Crystal & Space group & Method & Highest magnetic moment on any atom [μB] & Magnetic polarization J [T] & abs((N_↑ − N_↓)/(N_↑ + N_↓)) at EF [%] & Ferromagnetic stabilization energy relative to the lowest competing magnetic order [meV per magnetic atom] \\
\hline
Al2Mn3CrB4 & Pmm2 & GGA-PBEsol & 0.55 & 0.00 & 0.00 & -12 \\